Computed values

At the PET-MAD-S 1.6+D3(BJ) (machine-learned potential) level, CdPtBr6 in No. 166 shows a lowest q = 0 optical phonon frequency ν_opt (minus sign if imaginary) of -33.24 1/cm.

At the MACE-MPA-0 (machine-learned potential) level, NiAs-type TiAs in P63/mmc shows a V/N of 18.1 Å³/atom.

According to PBEsol, W has a density ρ of 19.47 g/cm³, a mean nearest-neighbour distance of 2.731 Å, a lattice parameter along the a axis of 3.154 Å and an average distance from the W site to its 8 nearest neighbors of 2.731 Å. Experiment gives W (Im-3m) a density of 19.3 g/cm³ (cubic) and a = 3.16 Å (bcc, pyrolytic deposit).

At the PBEsol level, AlTaO4 in No. 36 (on the lattice of ScTaO4) shows a mean nearest-neighbour distance of 1.852 Å and an average distance from the Al site to its 7 nearest neighbors of 2.267 Å.